Simulation summary

crystal  case  theory  remark  result
bare, unpassivated NiSi(010) (space group No. 62, Pnma setting, b shortest)  Co atom (bonded to 5 C and Co) of intact adsorbed dicobalt hexacarbonyl tert-butylacetylene, coverage = 0.44/nm2  r²SCAN on r²SCAN+rVV10 geometries  the thin slab distorts; the surface is metastable, as it has a lower form; partly dissociated, with a bond stretched by over 18%; a bond of the surface opens  ground-state Bader charge of Co 0.54 e; Bader charge on Co in the core-hole state, including the charge of the hole 0.39 e; Bader electrons gained by the adsorbate upon core-hole creation (overestimates the charge transfer) 0.87
mono-THF adduct LaCl₃(thf) dissociating in the gas phase to LaCl₃ and free tetrahydrofuran  thf: tetrahydrofuran  PBE0-D3(BJ)//ωB97X-D3(BJ)  not checked against measurements  bond dissociation energy (BDE) at 0 K 1.32 eV
a shorted capacitor of monoclinic (P21/c) ZrO2 (001) between Rh(110) electrodes  8 cation planes thick, clamped to the polar phase's lattice, twofold axis a along the polar phase's long axis, fcc Rh strained to fit the film, abrupt single-domain model  PBEsol on r²SCAN+rVV10 geometries  not checked against measurements  out-of-plane electric field strength in the film 0.0 MV/cm
V_Ga + H near the SiO₂/GaN interface (polar faces)  distance from interface 1 3.3 Å, within GaN, (0001) Ga-face in contact with SiO₂  TASK  one site in one model; a metastable level in HSE06; the defect moves or rebonds away from this site; an unsure charge correction; the same calculation in HSE06 missed its lab check  ε(+4/+3) − E_VBM, GaN 0.23 eV